Computed values

tetragonal niobium arsenide NbAs (No. 109), suspended (001)-oriented film, 1.77 nm in thickness,, asymmetric slab of 12 atomic layers, ordered F adlayer (8.3 atoms/nm²) on the Nb-terminated top surface, 300 K, transport along the higher-conductivity in-plane <100> direction; PBEsol on rescaled r²SCAN geometries (remark: not checked against measurements); Sharvin conductance per unit width with E_F shifted by -0.2 eV: 10.9 G₀/nm; Sharvin conductance per unit width with E_F shifted by -0.1 eV: 10.0 G₀/nm; Sharvin conductance per unit width with E_F shifted by +0.1 eV: 5.71 G₀/nm; Sharvin conductance per unit width with E_F shifted by +0.2 eV: 4.42 G₀/nm
m-HfO2, N_i defect, charge 0, spin 1/2, about C1 symmetry, nucleus: O with 3 Hf at 2.04 to 2.10 Å, 3.7 Å from the atom with the most spin; DD-PBE0 on HSE06 geometries; isotropic ¹⁷O hyperfine constant A_iso: -1.93 MHz; ¹⁷O anisotropic HFCC A_aniso (A∥ = A_iso + 2A_aniso): -1.23 MHz; nuclear quadrupole coupling constant of ¹⁷O: -1.03 MHz; Voronoi atomic spin population ρ: 0.006 electrons
amorphous In-Zn-O with In:Zn = 1:2, O atom (neighbours Zn at 1.97 Å (which has 4 O), Zn at 2.00 Å (4 O), Zn at 2.02 Å (5 O), In at 2.09 Å (4 O); 3.1 Å from the defect) at an O vacancy (charge +1; the missing O was bonded to 2 In and 2 Zn; nearest metals In at 2.0 Å, Zn at 2.1 Å, In at 2.2 Å, Zn at 2.9 Å and Zn at 3.5 Å); DFT-r2SCAN (remark: a learned potential made the glass; it may ionize in a larger cell; this form is never the stable one in HSE06); s-orbital spin population in the atom's PAW sphere: 0.004 electrons; p contribution to the atom's net spin in its projector augmented-wave (PAW) sphere: 0.033 electrons
aqueous Sc(OH)F(H2O)-OSc(OH)2(H2O) + HCl reaction (Sc–O cleavage, Sc2O3 cluster model), via initial addition of the incoming ligand to the metal, 1 M etchant as a preformed complex, 3 added explicit waters; ωB97M-V/SMD//B3LYP-D4 (remark: this method missed its lab check; the metal has fewer neighbors than in many solids, so may react far more easily than its film; the metal may hold too few waters; ωB97M-V's barriers on metals are below measured ones; forms with a further bridge, which can be much lower, were left out); gas-phase electronic energy term in the Gibbs free energy barrier ΔG‡ at 25 °C: 66.5 kJ mol⁻¹; continuum solvation contribution to ΔG‡ at 25 °C: -1.1 kJ mol⁻¹; ΔZPE‡ at 25 °C: -10.1 kJ mol⁻¹; finite-temperature enthalpy correction to the Gibbs free energy barrier (without ZPVE) at 25 °C: -6.0 kJ mol⁻¹; entropy term (-TΔS) of the free energy barrier at 25 °C: 11.8 kJ mol⁻¹